optB88-vdW//rev-vdW-DF2 run on atomic H adsorbed on Ni/Si-terminated NiSi(111) precovered with 1.3 (Cp) per nm², cell cross-section 1.54 nm^2 (remark: the same calculation in rev-vdW-DF2 missed its lab check on clean surfaces) finished: reaction energy of formation from gaseous H2 = -0.65 eV
rev-vdW-DF2 run on SiHSiH adsorbed on the Rh(111) surface (remark: this method missed its lab check; some starts fell apart, so it may be short-lived) finished: ΔE_f [SiH4(g)/H2(g) reference] = -3.16 eV
r2SCAN+rVV10//rev-vdW-DF2 run on CH3CCHCCH* on Si-terminated NiSi2(111) (remark: the same calculation in rev-vdW-DF2 missed its lab check) finished: ΔE_f [CH4(g)/H2(g) reference] = 5.95 eV
HSE run on interstitial F in amorphous Ga2O3, at a site where it rests at charge -1 as a fluoride ion, with F bonded to Ga at 1.92 Å, Ga at 2.12 Å, Fermi level at the conduction band minimum, against ½F2 (remark: a learned potential made the glass; not checked against measurements; one site in one model) finished: charged-state formation energy (q = -1) = -3.71 eV
r²SCAN run on peroxo species hosting self-trapped holes (charge state +2) in amorphous In-Ga-Zn-O (cation composition 1:1:4), on atoms within a few Å of an O site at the top of the valence band, originally bonded to Zn at 1.93 Å, Zn at 1.98 Å, Zn at 2.00 Å, Zn at 2.04 Å, Fermi level at the conduction band minimum, against the perfect film (remark: a learned potential made the glass; not checked against measurements, and a related check on crystals missed; one site in one model; the holes would rather be in the valence band) finished: charged-state formation energy (q = +2) = 3.07 eV
optB88-vdW//rev-vdW-DF2 run on Ti(N(CH3)2)N adsorbed on N/Ti-terminated TiN(100) (remark: the same calculation in rev-vdW-DF2 missed its lab check) finished: E_f (vs. Ti(s), CH4(g), NH3(g), H2(g)) = 0.67 eV
rev-vdW-DF2 run on Ir(cyclo[C(CHCH3)CHCHCHCH])(cod) adsorbed on Ir(111), cod: 1,5-cyclooctadiene (remark: this method missed its lab check) finished: E_form (ref. Ir(s), CH4(g), H2(g)) = 11.64 eV
HISS run on F on O's site in amorphous Ga-Zn oxide (Ga:Zn = 1:5), at an O site originally bonded to Zn at 1.96 Å, Zn at 2.00 Å, Zn at 2.02 Å, Zn at 2.03 Å, Fermi level at the conduction band minimum, against ½F2 and ½O2 (remark: a learned potential made the glass; not checked against measurements; one site in one model; the ion has left its site, so it's more like an interstitial near a neutral vacancy) finished: charged-state formation energy (q = -1) = 0.49 eV
rev-vdW-DF2 run on CN adsorbed on Al-terminated Al3Ta(110) (remark: this method missed its lab check) finished: formation energy E_f with respect to gaseous CH4, NH3 and H2 = 2.27 eV
RPBE//rev-vdW-DF2 run on CH3C(C)CC(CH3)CHO adsorbed on Ru(10-11) (remark: the same calculation in rev-vdW-DF2 missed its lab check) finished: formation energy E_f with respect to gaseous CH4, H2O and H2 = 7.76 eV
optB88-vdW//rev-vdW-DF2 run on adsorbed SiOC(CH3)(CHC(CH3)(O)) on CoSi(100) with Co/Si termination (remark: the same calculation in rev-vdW-DF2 missed its lab check; some starts fell apart, so it may be short-lived) finished: ΔE_form (ref. CH4(g), H2O(g), SiH4(g), H2(g)) = 3.20 eV
HISS run on two H trapped at one O vacancy in amorphous In–Ga–Zn–O with an In:Ga:Zn cation ratio of 3:1:1, site mean, E_F set to the CBM, μ values = ½E(O2) and ½E(H2) (remark: a learned potential made the glass; not checked against measurements) finished: charged-state formation energy (q = +2) = 2.96 eV, charged-state formation energy (q = 0) = 3.91 eV
HSE run on a-In-Ga-Zn-O (In:Ga:Zn = 5:1:6) containing an O_i defect, at a site where it rests at charge 0 as a peroxide ion, with O bonded to Zn at 2.05 Å, Zn at 2.16 Å, In at 2.22 Å, and O bonded to Zn at 1.94 Å, Zn at 2.24 Å, In at 2.32 Å, Zn at 2.46 Å, Fermi level at the conduction band minimum, against ½O2 (remark: a learned potential made the glass; not checked against measurements, and a related check on crystals missed; a single hole may be bound too weakly; one site in one model) finished: charged-state formation energy (q = -1) = 0.79 eV
DD-PBE0 run on a-In-Ga-Zn-O (In:Ga:Zn = 4:1:1) containing an Cl_i defect, where at net charge -1 it sits as a chloride ion forming 2.59 Å, 2.72 Å and 2.72 Å Cl–In bonds, electron chemical potential at the CBM, referred to (1/2)Cl2 (remark: a learned potential made the glass; not checked against measurements; one site in one model) finished: charged-state formation energy (q = -1) = -0.80 eV
r2SCAN+rVV10//rev-vdW-DF2 run on Al(acac)Cl adsorbed on Al-terminated θ-CuAl2(001), acac: acetylacetonate (remark: the same calculation in rev-vdW-DF2 missed its lab check; the surface itself rearranges) finished: formation energy referenced to solid Al and gas-phase CH4, H2O, HCl and H2 = 1.10 eV
HISS run on a Si vacancy near the interface of pseudomorphic Si0.75Ge0.25 on Si(001), 0.7 Å into the Si from interface 1, at a site bonded to 4 Si, Fermi level at the VBM of Si0.75Ge0.25, against Si (remark: one site in one model; a nearby site is lower; a lower state of another sort isn't counted; not checked against measurements) finished: ΔH_f (q = +2) = 4.69 eV, ΔH_f (q = +1) = 4.56 eV, ΔH_f (q = 0) = 4.76 eV, ΔH_f (q = -1) = 5.37 eV
rev-vdW-DF2 run on W(CO) on Si-terminated tetragonal WSi2(112) (remark: this method missed its lab check) finished: E_f (vs. W(s), CH4(g), H2O(g), H2(g)) = 2.03 eV
HSE run on F on O's site in amorphous Ga-Zn oxide (Ga:Zn = 1:1), at an O site originally bonded to Ga at 1.80 Å, Zn at 1.85 Å, Zn at 1.96 Å, Fermi level at the conduction band minimum, against ½F2 and ½O2 (remark: a learned potential made the glass; not checked against measurements; one site in one model; includes a lasting rearrangement of the glass) finished: charged-state formation energy (q = +1) = -0.08 eV
r2SCAN+rVV10//rev-vdW-DF2 run on Mo(CH3NCH2)(N(CH3)2) adsorbed on Si-terminated tetragonal MoSi2(112) (remark: the same calculation in rev-vdW-DF2 missed its lab check) finished: E_f (vs. Mo(s), CH4(g), NH3(g), H2(g)) = 2.29 eV
optB88-vdW//rev-vdW-DF2 run on COOH adsorbed on the Mo(321) surface (remark: the same calculation in rev-vdW-DF2 missed its lab check) finished: formation energy E_f with respect to gaseous H2O, CH4 and H2 = 0.31 eV
rev-vdW-DF2 run on Ru(C2H4)Cl3* on Al-terminated RuAl(100) (remark: this method missed its lab check; the program warned about an electronic state) finished: E_f (vs. Ru(s), CH4(g), HCl(g), H2(g)) = -2.69 eV
RPBE//rev-vdW-DF2 run on CH3N(C)CH2CH2NC on Al/Co-terminated CoAl(110) (remark: the same calculation in rev-vdW-DF2 missed its lab check) finished: formation energy E_f with respect to gaseous CH4, NH3 and H2 = 6.96 eV
HISS run on near-interface Si vacancy in SiO2/Si(110), 1.0 Å into the Si from interface 1, at a site bonded to 1 O + 3 Si, Fermi level at the VBM of Si, against Si (remark: one site in one model; includes a wider rearrangement of the stack; not checked against measurements) finished: ΔH_f (q = +1) = 1.98 eV, ΔH_f (q = 0) = 2.38 eV, ΔH_f (q = -1) = 3.67 eV, ΔH_f (q = -2) = 5.61 eV
optB88-vdW//rev-vdW-DF2 run on CH3CC* on Si-terminated NbSi2(10-12) (remark: the same calculation in rev-vdW-DF2 missed its lab check) finished: ΔE_f [CH4(g)/H2(g) reference] = 2.55 eV
HISS run on a-In-Ga-Zn-O (In:Ga:Zn = 1:3:2) containing an Cl_i defect, at a site where it rests at charge -1 as a chloride ion, with Cl bonded to Zn at 2.52 Å, Ga at 2.59 Å, Ga at 2.64 Å, In at 2.93 Å, Fermi level at the conduction band minimum, against ½Cl2 (remark: a learned potential made the glass; not checked against measurements; one site in one model; includes a lasting rearrangement of the glass) finished: charged-state formation energy (q = -1) = -1.84 eV
optB88-vdW//rev-vdW-DF2 run on CHOH adsorbed on Ni-terminated δ-Ni2Si(100) (axes b < a < c) (remark: the same calculation in rev-vdW-DF2 missed its lab check) finished: formation energy E_f with respect to gaseous CH4, H2O and H2 = 1.57 eV
RPBE//rev-vdW-DF2 run on surface-bound CH3N(CH2)NH2 on (001)-oriented, Mo/N-terminated beta-phase Mo2N (remark: the same calculation in rev-vdW-DF2 missed its lab check) finished: formation energy E_f with respect to gaseous CH4, NH3 and H2 = 3.37 eV
r2SCAN+rVV10//rev-vdW-DF2 run on MeCp adsorbed on Sc/Si-terminated ScSi(010) (axes c < a < b) (remark: the same calculation in rev-vdW-DF2 missed its lab check) finished: ΔE_f [CH4(g)/H2(g) reference] = 5.01 eV
RPBE//rev-vdW-DF2 run on Ti(N(CH3)2)2(C2H5)Cl adsorbed on Al-terminated γ-TiAl(110) (remark: the same calculation in rev-vdW-DF2 missed its lab check) finished: formation energy referenced to solid Ti and gas-phase CH4, NH3, HCl and H2 = 3.93 eV
DD-PBE0 run on one N atom replacing one O atom in a-InGaZnO4, E_F = E_C, μ = ½E(N2) and ½E(O2), site with original d(O–Ga) = 1.86 Å, d(O–Zn) = 1.97 Å, d(O–In) = 2.21 Å (remark: a learned potential made the glass; not checked against measurements, and a related check on crystals missed; one site in one model) finished: charged-state formation energy (q = +1) = 5.64 eV, charged-state formation energy (q = -1) = 3.44 eV
optB88-vdW//rev-vdW-DF2 run on SiI3* on Si-terminated Mo5Si3(110) (remark: the same calculation in rev-vdW-DF2 missed its lab check; some starts fell apart, so it may be short-lived) finished: formation energy E_f with respect to gaseous HI, SiH4 and H2 = -3.70 eV
optB88-vdW//rev-vdW-DF2 run on ScHCp2 adsorbed on Al/Sc-terminated Al3Sc(111) (remark: the same calculation in rev-vdW-DF2 missed its lab check) finished: E_form (ref. Sc(s), CH4(g), H2(g)) = 7.47 eV